Ba2CoAuN2 (Pmmm) | DFT-PBEsol | net magnetic moment 0.00 μB per atom
Ba2IrCoCd4 (Amm2) | DFT-r2SCAN | net magnetic moment 0.19 μB per atom
EuAgAl3 (I4mm) | HSEsol | net magnetic moment 1.42 μB per atom
CeAuOS (Cmme), +1.8% shear strain between [010] and [001] | OFR2 (remark: doubtful: the run may have ended in a false, metastable or unconverged electronic or spin state) | net magnetic moment 0.24 μB per atom
Sc2CrAu9 (P4/mmm) | DFT-PBEsol | net magnetic moment 0.38 μB per atom
RaCr2Bi2 (I4/mmm), external pressure of 2 GPa | TPSS | net magnetic moment 0.00 μB per atom
Fe2Se3O12 (P21/c) | LDA+U (remark: not the ground state) | net magnetic moment 0.59 μB per atom
CuMoO4 (Cmcm) | DFT-PBEsol | net magnetic moment 0.17 μB per atom
CaNiO2 (P4/mmm), external pressure of 8 GPa | PBEsol+SOC (remark: doubtful) | net magnetic moment 0.10 μB per atom
VSn3Se8 (P-3m1) | r²SCAN+D3(BJ) | net magnetic moment 0.12 μB per atom
FeIr3 (Pm-3m) | DFT-r2SCAN | net magnetic moment 0.00 μB per atom
SnReS4 (C2/m) | r²SCAN+rVV10 | net magnetic moment 0.44 μB per atom
CoPt2 (I41/amd), alternating spin-up and spin-down (110) planes | DFT-PBEsol | net magnetic moment 0.00 μB per atom
SrMnSn (P4/nmm), at 1.5 GPa | DFT-r2SCAN | net magnetic moment 0.00 μB per atom
NaMoIn2F6 (Fm-3m) | mBJ | net magnetic moment 0.30 μB per atom
Ba2LaCoO6 (Fm-3m), biaxial ε_∥ = +1%, (001) plane | DFT-r2SCAN | net magnetic moment 0.20 μB per atom